* HfZrO$_4$ (HZO) (Pc, #7), -1.5% isotropic strain within the (001) plane: GGA-PBEsol mean atomic volume 10.8 Å^3/atom
* Ca$_2$Hg$_2$CSe (P$\bar{6}$, #174): PET-OMat-S (machine-learned potential) mean atomic volume 22.4 Å^3/atom
* SbAl$_2$P$_3$ (P3m1, #156): MACE-MPA-0 (machine-learned potential) mean atomic volume 23.4 Å^3/atom
* Ge$_3$Si (P$\bar{4}$m2, #115), +1% [001] uniaxial strain: GFN1-xTB (tight binding) mean atomic volume 23.8 Å^3/atom